| crystal | symmetry | system | experiment | theory | remark | result |
|---|---|---|---|---|---|---|
| Ta2Ga3 | - | (100) film, about 10 Å thick ({310} on the underlying cubic axes) | - | DFT-PBE | - | a-axis lattice constant 4.024 Å; b lattice parameter 6.417 Å; average distance from each atom to its closest neighbor 2.724 Å; height difference Δz between the highest and lowest atoms 8.743 Å |
| magnesium metasilicate (MgSiO3) | C2/m, No. 12 | - | MgSiO3 (orthorhombic perovskite, Pnma): shear modulus = 184 GPa; MgSiO3 (phase not stated): Young's modulus = 90 GPa (ceramic) | MACE-MPA-0 (machine-learned potential) | - | Voigt–Reuss–Hill shear modulus 57.34 GPa; VRH Young's modulus 154.6 GPa |
| CSi3(11-20) | R3m, No. 160 | 6.8 Å thin film | - | PET-OMAD-S (machine-learned potential) | - | surface energy per unit area 1.05 J/m2 |
| Hf3TaNb2N6 | P3m1, No. 156 | - | - | MACE-MPA-0 (machine-learned potential) | - | incompressibility 315 GPa |
| Ta4N5(001) | I4/m, No. 87 | 8.5 Å thin film | - | DFT-PBE | doubtful: it includes the strain energy of another functional's geometry | surface energy per unit area 1.55 J/m2 |
| TiNb2MoN4 | P-3m1, No. 164 | - | - | DFT (r2SCAN) | doubtful: it includes the strain energy of another functional's geometry | formation energy from the elements -1.22 eV atom⁻¹ |
| ordered Sn0.5Ge0.2Si0.3 | R3m, No. 160 | Tl-for-Sn substitution (Tl_Sn) (site 2 of 5), 6.67% Tl doping | - | DFT-PBEsol | - | D(E) averaged from about 0.4 eV below to about 0.4 eV above EF 0.194 states/eV per atom |
| ordered W0.5Mo0.5S1.5Se0.5 | R3m, No. 160 | - | - | rev-vdW-DF2 | - | a-axis lattice constant 3.205 Å; c-axis length 37.47 Å |
| rock-salt InP | Fm-3m | (001) surface, 10.9 Å film | - | DFT (r2SCAN) | doubtful | D(E) averaged from about 0.2 eV below to about 0.2 eV above EF 0.448 states/eV per atom |
| In6Se3TeS2 | Cm, No. 8 | - | - | PBE+D3(BJ) | - | formation energy from the elements -0.48 eV atom⁻¹ |
| KCu4Se3 | P4/mmm, No. 123 | Cs-for-K substitution (Cs_K), sublattice concentration 1/4 | - | DFT (r2SCAN) | - | D(E) averaged from about 0.4 eV below to about 0.4 eV above EF 0.485 states/eV per atom |
| ordered Cd0.5Hg0.5I2 | P-4m2, No. 115 | Te-for-I substitution (Te_I) (next to 2 Cd), sublattice concentration 1/16 | - | PBE+D4 | - | calculated largest eigenvalue gap in the neighborhood of the Fermi level 0.763 eV; calculated energy gap between occupied and unoccupied states 0.167 eV |
| ordered InP0.4As0.2Sb0.4 | P1, No. 1 | - | - | DFT (r2SCAN) | - | a-axis lattice constant 4.386 Å; b lattice parameter 6.203 Å; c-axis length 11.59 Å |
| 2H-tin disulfide | P-3m1, No. 164 | atomically thin sheet, 2L | SnS2 (P-3m1): ionisation energy = 6.44 eV (single crystal, 300 K, slight surface contamination, possible band bending, XPS) | HSE06@PBE | - | ionisation energy 7.28 eV |
| TiGeSi(001) | C2/c, No. 15 | 6.5 Å thin film | - | DFT-PBE | - | WF 3.94 eV |
| niobium carbide (NbC) | - | (001)-oriented film, roughly 11 Å in thickness, outermost Nb sites occupied by Ta | - | MS2 | - | D(E) averaged from about 0.2 eV below to about 0.2 eV above EF 0.378 states/eV per atom |